Computed values

crystal, symmetry, system, functional, average outward displacement of the defect's nearest neighbors [angstrom], greatest distance moved by any host atom [angstrom]
rhombohedral Mg2ScTaO6, "R3, #146", "neutral V_Sc, simulation box of 40 atoms", HSE06, 0.145, 0.258